DFT results

* HCO adsorbed on the Ir(111) surface with 1.9 preadsorbed EtCp ligands per nm², supercell area of 1.61 nm²: rev-vdW-DF2 net Bader charge on the adsorbate -0.36 e, work function change on adsorption -0.02 eV, highest harmonic wavenumber of the adsorbate 2825 cm-1